compound & space group & case & functional & remark & result \\
\hline
Sr$_{2}$TiSnO$_{6}$ & Fm$\bar{3}$m & +3% uniaxial deformation along [110] & PET-OMat-S (machine-learned potential) & - & volume 13.3 Å³/atom \\
Ga5AlN6 & R3 & -1.6% uniaxial strain along [0001] & DFT (PBE) & - & calculated band gap 2.13 eV \\
WMo$_{5}$ & P4/mmm & - & DFT (PBEsol) & doubtful & density of states within about 0.2 eV of the Fermi level 0.554 states/eV per atom \\
HfW2MoN4 & P-6m2 & +1.5% uniaxial strain along [0001] & MS2 & - & calculated band gap 0.00 eV \\